{"formula": "the reactant complex of the gas-phase oxidative addition Ni(CO)3 + N2H4 → Ni(NH2)2(CO)3", "case": "singlet", "xc": "ωB97X-D3(BJ)", "scissile N–N bond distance [angstrom]": 1.43, "Mayer bond order of the nitrogen–nitrogen bond that breaks during the reaction": 1.08, "Ni–N distance for the shorter bond formed in the reaction [angstrom]": 2.11, "Mayer BO of the shorter Ni-N bond created by the reaction": 0.32, "Ni–N bond length (longer bond formed by the reaction) [angstrom]": 2.98, "Mayer bond order of the longer Ni-N bond formed in the reaction": 0.00}
{"formula": "transition state of the gas-phase oxidative addition Ir(hfac)(CO) + N2H4 → Ir(hfac)(NH2)2(CO)", "case": "singlet path; hfac: hexafluoroacetylacetonate", "xc": "ωB97X-D3(BJ)", "remark": "spin-contaminated", "breaking N–N bond length [angstrom]": 1.93, "Mayer bond order of the scissile N–N bond": 0.57, "interatomic distance of the shorter forming Ir-N bond [angstrom]": 1.98, "MBO(Ir-N), shorter forming bond": 0.87, "d(Ir-N), longer forming bond [angstrom]": 2.37, "iridium–nitrogen Mayer bond order, longer forming bond": 0.42}